Simulation summary

When Ru(acac)2(CO)2 adsorbed on Ru(0001) precovered with 5.7 CO per nm² (1.59 nm² cell, acac: acetylacetonate) is calculated with rev-vdW-DF2 (remark: this method missed its lab check on clean surfaces), the ΔE_ads (negative for stable adsorption) is -2.96 eV and the change in adsorption energy relative to the clean surface (positive = weaker binding) is -0.07 eV.
We ran ωB97M-V//r2SCAN+rVV10 on OH adsorbed on GaN(10-10), with one F on each top Ga and one H on each top N (coverage 1.01 per nm², intact) (remark: not checked against measurements; a bond of the surface opens) and found that its binding energy to the surface (negative if bound) is -0.49 eV.